First-principles data

When Sn adatom on suspended graphene with a 5-7 tilt grain boundary (misorientation angle 21.8°) (in its adsorbed configuration) is calculated with r2SCAN+rVV10 (remark: the spin state depends on the k-mesh), the Hirshfeld-partitioned spin magnetization on Sn is 0.94 μB and the total magnetization is 1.92 μB.

We ran r2SCAN+rVV10 on one Sn atom on free-standing monolayer 1T-HfS2 with one S vacancy in the upper face (where it lands from below) (remark: the spin state depends on the k-mesh) and found that its Hirshfeld-partitioned spin magnetization on Sn is 0.00 μB and its total magnetization is 0 μB.